{"compound": "ScAu₅", "space_group": "P4/mmm", "method": "r²SCAN-L", "ΔEf [eV/atom]": -0.37}
{"compound": "YHfGe", "space_group": "P4/nmm", "method": "r²SCAN+SOC", "ΔEf [eV/atom]": -0.76}
{"compound": "KGaSe2", "space_group": "I-42d", "method": "GGA-PBEsol", "ΔEf [eV/atom]": -0.90}
{"compound": "In3GaSb2As2", "space_group": "P3m1", "method": "rev-vdW-DF2", "remark": "doubtful: it includes the strain energy of another functional's geometry", "ΔEf [eV/atom]": -0.08}
{"compound": "PTeS2", "space_group": "P1", "method": "optB86b-vdW", "remark": "doubtful: it includes the strain energy of another functional's geometry", "ΔEf [eV/atom]": -0.10}
{"compound": "MgTiRhTl", "space_group": "F4̄3m", "method": "MS1", "ΔEf [eV/atom]": -0.28}
{"compound": "Ta₂GaC", "space_group": "R3m", "method": "RPA@r²SCAN", "ΔEf [eV/atom]": -0.60}
{"compound": "K₂ZrCl₂I₄", "space_group": "C2/m", "method": "r²SCAN", "ΔEf [eV/atom]": -1.77}
{"compound": "AgZnAsSe₄", "space_group": "I4̄", "method": "r²SCAN+D3(BJ)-ATM", "ΔEf [eV/atom]": -0.27}
{"compound": "NaCaLaCl₆", "space_group": "P3", "method": "r²SCAN", "ΔEf [eV/atom]": -2.61}
{"compound": "Cu₃AuSn₂", "space_group": "P3̄m1", "method": "GGA-PBEsol", "ΔEf [eV/atom]": 0.08}
{"compound": "LaAu₂ZnSi₂", "space_group": "P3̄m1", "method": "SevenNet-0 (machine-learned potential)", "ΔEf [eV/atom]": -0.51}
{"compound": "ordered Ga₀.₈Al₀.₂As", "space_group": "I4̄", "method": "r²SCAN+D4", "remark": "doubtful: it includes the strain energy of another functional's geometry", "ΔEf [eV/atom]": -0.48}
{"compound": "SnPb3S3Se", "space_group": "R3m", "method": "GGA-PBEsol", "ΔEf [eV/atom]": -0.53}
{"compound": "MgPb₃S₄", "space_group": "P3m1", "method": "PET-OMat-S (machine-learned potential)", "ΔEf [eV/atom]": -0.62}
{"compound": "BeZn₃Te₃S", "space_group": "Cm", "method": "BLYP", "remark": "doubtful: it includes the strain energy of another functional's geometry", "ΔEf [eV/atom]": -0.57}
{"compound": "RbBeP", "space_group": "P-6m2", "method": "PET-OMAD-S (machine-learned potential)", "ΔEf [eV/atom]": -0.38}
{"compound": "W3HfSe4Te4", "space_group": "Pmm2", "method": "r²SCAN", "remark": "doubtful: it includes the strain energy of another functional's geometry", "ΔEf [eV/atom]": -0.48}
{"compound": "Cd₃Zn₃S₄Te₂", "space_group": "P3m1", "method": "PBEsol+D3(BJ)", "remark": "doubtful: it includes the strain energy of another functional's geometry", "ΔEf [eV/atom]": -0.56}
{"compound": "Mo₄AlSnC₂", "space_group": "P6̄m2", "method": "optB88-vdW", "remark": "doubtful: it includes the strain energy of another functional's geometry", "ΔEf [eV/atom]": -0.03}
{"compound": "LaInF6", "space_group": "Fm-3m", "method": "SevenNet-l3i5 (machine-learned potential)", "ΔEf [eV/atom]": -3.36}
{"compound": "CaLa₂Cd₃", "space_group": "P4/mmm", "method": "GGA-PBEsol", "ΔEf [eV/atom]": -0.33}
{"compound": "VSiW", "space_group": "I4mm", "method": "GGA-PBEsol", "ΔEf [eV/atom]": -0.27}
{"compound": "ordered TiGe₀.₅Si₁.₅", "space_group": "P4/mmm", "method": "optB88-vdW", "remark": "doubtful: it includes the strain energy of another functional's geometry", "ΔEf [eV/atom]": -0.21}